When chalcopyrite-type CuN2P (uniaxial strain ∥ [001]: -3.6%, transverse dimensions constant) is calculated with HSE06 hybrid DFT, the calculated band gap is 3.18 eV.
When rhombohedral Lu2NS in R3m (lattice fixed to that of Sc2NS) is calculated with HSE06 hybrid DFT, the calculated band gap is 0.00 eV.